Calculations on LiSrScCl6 (P-31c, trigonal) with r2SCAN+rVV10 yield a number of electrons in occupied 3d states per Sc atom of 1.5, a number of electrons in occupied 3p states per Cl atom of 5.6 and a barycentre of the filled part of the Cl 3p band referenced to the valence band edge E_v of -1.22 eV. With DFT-r2SCAN, we obtain for CaPd5Au7 (Imm2, orthorhombic) a number of electrons in occupied 4d states per Pd atom of 9.4, a normalized first moment of the occupied Pd 4d projected density of states about E_F of -2.41 eV, a number of electrons in occupied 5d states per Au atom of 9.8 and a normalized first moment of the occupied Au 5d projected density of states about E_F of -3.98 eV.